First-principles data

WGe4C5 [R3m] | PET-OMAD-S (machine-learned potential) | Voigt–Reuss–Hill shear modulus 110.0 GPa | Hill-averaged Young's modulus 276.4 GPa | elastic stiffness constant C11 350.6 GPa | elastic stiffness constant C12 114.0 GPa | elastic stiffness constant C13 89.07 GPa | elastic stiffness constant C33 418.5 GPa
Gd3SnS [Pm-3m] | MACE-MPA-0 (machine-learned potential) | lowest q = 0 optical phonon frequency ν_opt (minus sign if imaginary) 49.68 cm-1
Cs2Ag2ZrSe4 [C222] | optB88-vdW | mean atomic volume 32.1 Å³ per atom
Eu4PdCuZn2 [P-6m2] | r²SCAN+D3(BJ) | mean atomic volume 27.8 Å³ per atom
cadmium metaborate (CdB2O4) [I4/m] | r2SCAN | m_h* (harmonic average over directions) 1.502 m_e
Ta6WSi [Pm-3] | r²SCAN+rVV10 | heat of formation -0.16 eV/atom
Zr3Ti2Si3 [Cmcm] | PET-OMat-S (machine-learned potential) (remark: without LO-TO splitting) | highest phonon wavenumber at q = 0 (without LO–TO splitting) 452 cm-1
Sr3Sc2ZrO9 [P-3m1] | vdW-DF2 | electronic DOS in a window of about ±0.4 eV centered on the Fermi energy 0.761 states/eV per atom